DFT results

1. ferroelectric orthorhombic (Pca2_1) ZrO2(111) sandwiched between short-circuited Cu(111) electrodes, 6 cation planes thick, fcc Cu strained to fit the film, abrupt single-domain model, polarization counted from cubic fluorite, at the interface that the polarization points away from: r2SCAN+rVV10 (remark: not checked against measurements; the electrode is strained by up to 5.3%) interfacial separation (outermost film cations to first electrode plane) 2.97 Å, electrode rumpling (first atomic layer) 0.40 Å, net charge of the nearer electrode half by Bader partitioning, normalised to interface area 1.17 e/nm², Bader atomic charge averaged over the film's outermost O atoms -1.29 e, maximum O–cation rumpling at the film's termination (positive for O outward) 1.22 Å
2. amorphous In-Ga-Zn oxide (In:Ga:Zn = 1:3:6), O atom (neighbours Ga at 1.84 Å (which has 4 O), Zn at 1.89 Å (3 O), In at 2.06 Å (5 O); 2.56 Å from the defect) at an O vacancy (charge +2; the missing O was bonded to 1 In and 3 Zn; nearest metals Zn at 2.2 Å, In at 2.4 Å, Zn at 2.8 Å, Ga at 3.0 Å and Zn at 3.0 Å): DFT (r2SCAN) (remark: such values missed their lab check; a learned potential made the glass) NQCC C_Q for ¹⁷O 6.26 MHz, quadrupolar asymmetry 0.12
3. amorphous InGaZnO4 with a low mass density of 4.75 g cm⁻³, O atom (bonded to 1 In and 2 Ga; 2.14 Å from the defect) at interstitial H (charge +1; as a hydroxyl; nearest metals Zn at 2.4 Å, In at 2.5 Å, Zn at 2.6 Å, Ga at 3.3 Å and Ga at 3.7 Å): DFT (r2SCAN) (remark: such values missed their lab check; a learned potential made the glass) NQCC C_Q for ¹⁷O 3.95 MHz, quadrupolar asymmetry 0.83
4. aqueous conversion of [Cr(C2H4NO2)(H2O)4]²⁺ (octahedral, quartet, ligand bound by 1 amine N and 1 carboxyl O) to [Cr(C2H5NO2)(OH)(H2O)4]²⁺ (octahedral, quartet, ligand bound by 1 carboxyl O, protonated at amine N), balanced by liquid water; ligand, in any protonation state: glycinate: ωB97M-V/SMD//B3LYP-D4 with 12 explicit outer waters and a learned potential's vibrations (remark: not checked against measurements; unsure by about 10 kJ/mol) standard-state Gibbs free energy change (25 °C) 1.0 kJ mol⁻¹
5. amorphous multicomponent oxide with In, Ga and Zn cations in a mole ratio of 2:1:1, O atom (bonded to 1 In, 1 Ga and 1 Zn; to 1 In, 1 Ga and 2 Zn without the defect; 2.65 Å from the defect) at an O vacancy holding two H (charge 0; as two H on metals; the missing O was bonded to 1 In, 1 Ga and 1 Zn; nearest metals Zn at 1.5 Å, Ga at 2.0 Å, In at 2.2 Å, Ga at 2.8 Å and Zn at 3.7 Å): HSE06 on r2SCAN geometries (remark: such values missed their lab check; a learned potential made the glass) NQCC C_Q for ¹⁷O 4.32 MHz
6. reaction Al(CH3CH(CH2)CH3)(Cp)* → Al(Cp)* + CH3CH(CH2)CH3* on Al-terminated Al3Ti(110): r2SCAN+rVV10//rev-vdW-DF2 (remark: the same calculation in rev-vdW-DF2 missed its lab check; no saddle, as the path falls straight to the products) peak energy of the proposed reaction pathway with respect to the adsorbed reactant 0.09 eV
7. dissociation step Ti(CH3)2(a) → Ti(CH3)(a) + CH3(a) on the Si-terminated C49-TiSi2(021) slab (bulk cell with a < c < b): RPBE//rev-vdW-DF2 (remark: this method puts whole depositions too far uphill; a bond is so stretched that an adsorbate may be little more than its pieces) surface reaction energy ΔE, each adsorbate in its own cell -0.60 eV
8. a shorted capacitor of wurtzite Al0.67Sc0.33N (0001) between Pt(111) electrodes, 8 cation planes thick, ordered alloy with zigzag chains of the rarer cation, fcc Pt strained to fit the film, abrupt single-domain model, with Al in place of all the outermost cations at its top interface, at the bottom electrode: RPBE on r2SCAN+rVV10 geometries (remark: the same calculation in r2SCAN+rVV10 missed its lab check; includes any change in the interface's bonding) Δφ_Bn on switching P from pointing toward the electrode to pointing away from it -0.41 eV
9. PF3* → PF2* + F* on Rh(111): optB88-vdW//rev-vdW-DF2 (remark: the same calculation in rev-vdW-DF2 missed its lab check) activation energy from the adsorbed reactant 1.03 eV, energy of the activated complex relative to the reactant in the gas phase -0.78 eV
10. second intermediate in the aqueous cleavage of the Si-N bond of Si(NHSiH3)2(OH)-NHSiH3 (a cluster model of silicon nitride) by F⁻, 3 further explicit waters, etchant at 1 mol/L, associative path; at this point: adduct: ωB97M-V/SMD//B3LYP-D4 Si-N WBO (bond to leaving group) 0.44, IAO partial charge of the central Si 1.78 e, IAO atomic charge on the departing N atom -0.96 e, Wiberg bond index (WBI) for the new Si-F bond 0.45
11. amorphous multicomponent oxide with In, Ga and Zn cations in a mole ratio of 2:1:3, Ga atom (bonded to 4 O; 3.54 Å from the defect) at an O vacancy holding one H (charge +1; as H on metal; the missing O was bonded to 2 In, 1 Ga and 1 Zn; nearest metals In at 2.1 Å, In at 2.3 Å, Ga at 2.3 Å, Zn at 3.0 Å and Zn at 3.4 Å): LAK on r2SCAN geometries (remark: such values missed their lab check; a learned potential made the glass; the sign means little, as η is near 1) C_Q(⁷¹Ga) 13.8 MHz
12. CCHC(CC)CHCHCC* dissociation into CCHCCHCHCC* and C2* on Ru(0001): rev-vdW-DF2 TS bond distance of the cleaving C–C bond 2.10 Å, rigid-slab imaginary frequency at the first-order saddle point, given as a positive number 279 cm-1, net Bader charge on the adsorbate in the activated complex -2.13 e, ZPE difference between transition state and initial state -0.07 eV
13. gas-phase dissociative electron attachment e⁻ + SiH(OEt)2 → Si(OEt)2 + H⁻: r2SCAN-D4//ωB97X-D3(BJ) (remark: not checked against measurements) E_th (thermochemical, 0 K) 1.25 eV
14. amorphous multicomponent oxide with In, Ga and Zn cations in a mole ratio of 1:1:4, H atom (of a hydroxyl; nearest O at 0.976 and 2.20 Å; its O has Zn at 2.01 Å (which has 5 O), Zn at 2.05 Å (4 O), Zn at 2.12 Å (5 O)) at an O vacancy holding two H (charge +2; as one H on metal and a hydroxyl; the missing O was bonded to 4 Zn; nearest metals Zn at 2.0 Å, Zn at 2.3 Å, Zn at 2.3 Å, Zn at 2.3 Å and Zn at 3.5 Å): HSE06 on r2SCAN geometries (remark: such values missed their lab check, which had only other elements; a learned potential made the glass) C_Q (e²qQ/h) of ²H 0.269 MHz, quadrupolar asymmetry 0.04
15. a shorted capacitor of tetragonal (P4mm) BaTiO3 (001) between RuO2-ended SrRuO3(001) electrodes, 17 cation planes thick, ending in BaO, cubic perovskite SrRuO3 strained to fit the film, abrupt single-domain model, with La in place of all the outermost cations at its top interface, polarized away from the top interface, reached by spontaneous reversal from the opposite polarity: LDA on r2SCAN+rVV10 geometries (remark: the same calculation in HSE06 missed its lab check; sensitive to spin; a band edge is near the Fermi level in r2SCAN+rVV10, so carriers may spill into the film) conduction-band offset from the electrode Fermi level (P away from the interface) 0.16 eV, electron Schottky barrier height with polarization pointing toward the interface -0.08 eV, hole barrier Φ_h at the interface with negative bound polarization charge 1.61 eV, p-type Schottky barrier with polarisation pointing towards the interface 1.85 eV
16. IrAl (CsCl prototype), Σ5 (310)[001] symmetric tilt GB, P on Al site, substitutional at the most open Al site, one solute per 0.85 nm²: DFT (r2SCAN) (remark: not checked against measurements) ΔE_seg from a substitutional site in bulk IrAl (negative = attractive) -1.34 eV
17. iridium (Ir) in Fm-3m, No. 225, chlorine interstitial at an edge dislocation with Burgers vector b = 1/2⟨110⟩, 1/2⟨110⟩(111) slip system, dislocation line along ⟨112⟩, one defect every 9.4 Å along the dislocation: r2SCAN on PBEsol geometries (remark: this method missed its lab check in other metals) dislocation binding energy E_b (E_b > 0 means attraction) 6.79 eV
18. hexagonal La2O3(0001) hydroxylated to 10.0 OH groups/nm², surface O atom (bonded to 2 La, and to Hf of the adsorbate; 0.2 Å below the adsorbate-free surface's top heavy atom; one of 2 alike) beside the adsorbed product of the step O-H* + O-Hf(NMe2)3* → (O)2Hf(NMe2)2* + HNMe2 (earlier: Hf(NMe2)4 binds at O-H and loses NMe2 as HNMe2), adsorption density 0.83 nm⁻²: PBEsol ΔSCF on r2SCAN+rVV10 geometries (remark: its lab check passed, but had no case like this; one of several forms of this termination; the surface is metastable, as it has a lower form; the product may have lower forms; a little less sure, as it converged slowly) O 1s binding energy (referenced to the vacuum level of the adsorbate-free surface, calibrated to one measured line) 532.69 eV
19. CsCl-type HgCa, r2SCAN lattice parameters and atomic positions: r2SCAN with spin–orbit coupling + Boltzmann transport with a constant mean free path (remark: the same calculation in r2SCAN missed its lab check; the mean Hall coefficient's sign depends on the scattering that is assumed) Hall carrier density at 295 K from the absolute value of the average Hall coefficient 57.3 ×10²² cm⁻³, ratio of Hall mobility to mean free path (in nm) at 295 K 0.0895 cm²/(V s)
20. AlN(0001), with NH2 on three in four of the top Al atoms and NH3 on the rest, reaction N-H* + HfCp(NMe2)3 → N-Hf(NMe2)3* + CpH (HfCp(NMe2)3 = (cyclopentadienyl)tris(dimethylamido)hafnium), 1.00 nm² cell: rev-vdW-DF2//r2SCAN+rVV10 (remark: not checked against measurements; other bonds change too; the polar slab has an unscreened field) reaction energy between isolated reactants and isolated products 0.70 eV
21. the gas-phase dissociation SnEtCl2 → SnEtCl + Cl: r2SCAN-D4//ωB97X-D3(BJ) (remark: not checked against measurements) 0 K bond dissociation energy 2.84 eV
22. gas-phase reaction Hf(SiH3)Cl3 → HfCl3 + SiH3: a collision-limit estimate on ωB97M-V//PBE0-D3(BJ) (remark: not checked against measurements) upper limit of log10 k∞ (k∞ in s⁻¹) at 200 °C -10.3, upper limit of log10 k∞ (k∞ in s⁻¹) at 300 °C -5.4, upper limit of log10 k∞ (k∞ in s⁻¹) at 400 °C -2.0
23. rutile (100) TiO2/GeO2 SL, 7 + 1 cation layers per period, relaxed at zero stress, P2/m, referred to the ideal rutile unit cell axes: DFT-PBEsol (remark: not checked against measurements) unit-cell dimension a 4.578 Å, cell length b 4.574 Å, cell parameter along the c axis 2.929 Å, cell volume per formula unit 30.67 Å³, largest cell-angle deviation Δθ_max from 90° 0.1 °
24. an isolated pair of neutral Al and Ga atoms, lowest electronic state found, classical scattering by the repulsive part of the potential, by centre-of-mass energy: scalar-relativistic Hartree-Fock (remark: not checked against measurements) transport cross section at 100 eV 3.05 Å², transport cross section at 300 eV 1.79 Å², transport cross section at 1000 eV 0.885 Å², transport cross section at 3000 eV 0.407 Å²